DFT results

[r²SCAN] HfN (Fm-3m), in tension along [100], other stresses relaxed (remark: past the first instability in r2SCAN): separation of the hafnium–nitrogen neighbours most extended by the load at 8.8% applied tensile strain = 2.459 Å, separation of the hafnium–nitrogen neighbours most extended by the load at 10% applied tensile strain = 2.487 Å, separation of the hafnium–nitrogen neighbours most extended by the load at 11% applied tensile strain = 2.510 Å, separation of the hafnium–nitrogen neighbours most extended by the load at 12.5% applied tensile strain = 2.544 Å, separation of the hafnium–nitrogen neighbours most extended by the load at 15% applied tensile strain = 2.601 Å